Computed values

intermetallic PtCoAl [P-62m]
functional: MACE-MPA-0 (machine-learned potential)
mean atomic volume: 14 Å^3/atom

intermetallic UNi4Al [F-43m]
functional: rVV10
mean atomic volume: 14 Å^3/atom